With r2SCAN, we obtain for Fe6Sn2Si [#189] a maximum atomic magnetic moment μ_max of 2.62 μ_B, a magnetization of 1.27 T, a magnitude of the spin polarisation of the Fermi-level density of states of 33 % and a lowest energy among non-FM spin configurations, referenced to FM of 8 meV per magnetic atom.

Calculations on V6FeGa [#200] with r2SCAN yield a maximum atomic magnetic moment μ_max of 1.78 μ_B, a magnetization of 0.08 T, a magnitude of the spin polarisation of the Fermi-level density of states of 3 % and a lowest energy among non-FM spin configurations, referenced to FM of 41 meV per magnetic atom.

With r2SCAN, we obtain for GdMnAl4 [Cmcm] a maximum atomic magnetic moment μ_max of 7.17 μ_B, a magnetization of 0.00 T, a magnitude of the spin polarisation of the Fermi-level density of states of 0.00 % and a lowest energy among non-FM spin configurations, referenced to FM of -53 meV per magnetic atom.

Calculations on CuMg7Sc16O32 [#215] with r2SCAN0 (remark: the magnetic order is undecided) yield a maximum atomic magnetic moment μ_max of 0.85 μ_B and a magnetization of 0.02 T.